Compound & Symmetry & Case & Method & Magnetization M [Bohr magnetons per atom] \\
\hline
nickel metavanadate & P-1, No. 2 & - & PBE+U & 0.2 \\
Mg4Ir10CoNiB4 & P4/m & -2.4% biaxial strain in the (001) plane & PBEsol & 0.1 \\
Co₂PtAl & Pmmm, No. 47 & - & PBEsol & 0.6 \\
Fe₉PtPdNi & Amm2, No. 38 & (100) plane strained biaxially by -1.5% & PBEsol & 2.0 \\